N$_2$O(a) → N$_2$(a) + O(a) on the Rh(111) surface with a preadsorbed oxygen density of 9.9 atoms/nm², cell cross-section 1.01 nm^2 by RPBE//rev-vdW-DF2 (remark: the layer rearranges into a higher form than its reference, and a lower one may exist; the barrier may be far too high, as the path may not begin at the reactant's lowest pose; the search may have missed a lower arrangement of the layer) => reverse activation barrier from the separately adsorbed products 2.50 eV
H loss from adsorbed SiH$_2$Cl$_2$ to give SiHCl$_2$* and H* on the Co/Si termination of CoSi(100) after preadsorption of 8.5 Cl atoms nm⁻², cell cross-section 1.17 nm^2 by optB88-vdW//rev-vdW-DF2 (remark: the same calculation in rev-vdW-DF2 missed its lab check on clean surfaces' barriers; the surface itself rearranges; getting through the layer probably has a higher barrier; the top lies below the separated reactants or products) => reverse activation barrier from the separately adsorbed products -0.04 eV